B5N4Sb [Imm2] by N12 → density of states within about 0.2 eV of the Fermi level 0.173 states/eV per atom
Ba2CuO4 [I4/mmm, No. 139], keeping the Ba2AgO4 lattice by WC → density of states within about 0.2 eV of the Fermi level 0.847 states/eV per atom
Ca2FeO2F2 [I4/mmm, No. 139] by r²SCAN-L → density of states within about 0.2 eV of the Fermi level 0.314 states/eV per atom, spin polarisation near the Fermi level -76.82 %, largest spin moment on one atom 2.953 μB
Zr2RuSi2 [Immm, No. 71], uniaxial strain ∥ [001]: -0.5% by PBEsol → density of states within about 0.2 eV of the Fermi level 0.569 states/eV per atom, energy relative to the unstrained cell 0.366 meV/atom, uniaxial stress, positive in tension -1.430 GPa
Zr3ON [R32] by MS-B86bl → density of states within about 0.2 eV of the Fermi level 0.420 states/eV per atom
TaW2B6 [R-3m, No. 166] by r²SCAN+SOC → density of states within about 0.2 eV of the Fermi level 0.287 states/eV per atom
ZrTiAg [P4/mmm, No. 123], keeping the ZrTiCu lattice by HSE06 → density of states within about 0.2 eV of the Fermi level 0.321 states/eV per atom
HfInS [P4/nmm, No. 129] by LDA+SOC → density of states within about 0.2 eV of the Fermi level 0.397 states/eV per atom
Fe2Pt3Co [C2/m, No. 12] by rev-vdW-DF2 → density of states within about 0.2 eV of the Fermi level 0.890 states/eV per atom, spin polarisation near the Fermi level -55.40 %, largest spin moment on one atom 2.995 μB
RhPdCuAl [F-43m, No. 216] by WC → density of states within about 0.2 eV of the Fermi level 0.277 states/eV per atom, mean Fermi velocity 6.314 10⁵ m/s
Ba2CuNiGe6 [Amm2], at 8 GPa by LDA → density of states within about 0.2 eV of the Fermi level 0.308 states/eV per atom
HfSeTe [P3m1, No. 156], under 1.5 GPa by rVV10 → density of states within about 0.2 eV of the Fermi level 0.247 states/eV per atom
Pd4NiAu [P4/mmm, No. 123] by r²SCAN-L → density of states within about 0.2 eV of the Fermi level 0.908 states/eV per atom, spin polarisation near the Fermi level -46.58 %, largest spin moment on one atom 0.996 μB
Zr3S3SeTe2 [Cm, No. 8], +3% equibiaxial strain in (001) by LDA → density of states within about 0.2 eV of the Fermi level 0.583 states/eV per atom
AgMgSn [I4mm, No. 107] by BEEF-vdW (remark: doubtful) → density of states within about 0.2 eV of the Fermi level 0.370 states/eV per atom, mean Fermi velocity 10.92 10⁵ m/s
LaO2 [I4/mmm, No. 139] by HSE06 → density of states within about 0.2 eV of the Fermi level 0.317 states/eV per atom, mean Fermi velocity 6.743 10⁵ m/s
Pt5InAl4 [P4/mmm] by TM → density of states within about 0.2 eV of the Fermi level 0.295 states/eV per atom
Ti2PdAg [Fm-3m, No. 225] by r²SCAN+rVV10 → density of states within about 0.2 eV of the Fermi level 0.991 states/eV per atom, mean Fermi velocity 3.129 10⁵ m/s, spin polarisation near the Fermi level 33.07 %, largest spin moment on one atom 0.929 μB
Ti6PtTe2 [P-62m, No. 189] by SCAN → density of states within about 0.2 eV of the Fermi level 0.618 states/eV per atom
PdAg [Pmmn, No. 59] by r²SCAN+SOC → density of states within about 0.2 eV of the Fermi level 0.492 states/eV per atom, mean Fermi velocity 4.676 10⁵ m/s
VTaGe4 [C2/m, No. 12], under 20 GPa by LDA (VWN) → density of states within about 0.2 eV of the Fermi level 0.314 states/eV per atom
TaCoPtZn [I-4m2] by optB86b-vdW → density of states within about 0.2 eV of the Fermi level 0.448 states/eV per atom, mean Fermi velocity 2.317 10⁵ m/s
Ta4NbMoC3 [P3m1, No. 156] by r2SCAN (remark: doubtful: the k-mesh, or the interpolation on it, may be too coarse) → density of states within about 0.2 eV of the Fermi level 0.316 states/eV per atom
ordered Ta0.5Nb0.5N [Pmc21, No. 26] by PBEsol → density of states within about 0.2 eV of the Fermi level 0.289 states/eV per atom, shear modulus (Hill average) 67.07 GPa, Young's modulus (Hill average) 182.8 GPa, Poisson's ratio (Hill average) 0.362, longitudinal speed of sound in a polycrystal 5.599 km/s, transverse speed of sound in a polycrystal 2.601 km/s